{"formula": "hexagonal LaSBr", "sg": "No. 186", "xc": "r2SCAN+D4", "crystal density [g/cm3]": 4.11, "energy relative to the most stable decomposition products [meV/atom]": 164, "observed": "LaSBr (CeSI type, orthorhombic, Pbca): density = 4.72 g/cm³ (X-ray density)"}
{"formula": "cubic MnO₂", "sg": "No. 205", "xc": "r2SCAN+U", "crystal density [g/cm3]": 5.61, "energy relative to the most stable decomposition products [meV/atom]": 162, "observed": "MnO2 (β, polianite, P42/mnm): density = 5.2 g/cm³ (well-formed crystals)"}
{"formula": "orthorhombic BiFeO₃", "sg": "No. 55", "xc": "r2SCAN+U", "crystal density [g/cm3]": 7.98, "energy relative to the most stable decomposition products [meV/atom]": 26, "observed": "BiFeO3 (phase not stated): density = 8.38 g/cm³ (ceramic, X-ray density, nominal composition, minor impurity phases present, X-ray diffraction)"}
{"formula": "rhombohedral TlBiS₂", "sg": "No. 166", "xc": "r2SCAN+rVV10", "crystal density [g/cm3]": 7.41, "energy relative to the most stable decomposition products [meV/atom]": -21, "cohesive energy per atom [eV atom⁻¹]": 3.26}